Computed values

Task: estimate the r2SCAN+rVV10 with HSE06 band edges result for Pb on Se's site in rock-salt PbSe in Fm-3m (in the growth that favours it most) (remark: further charges may be stable).
Answer: defect formation energy E^f for a mid-gap Fermi level 1.86 eV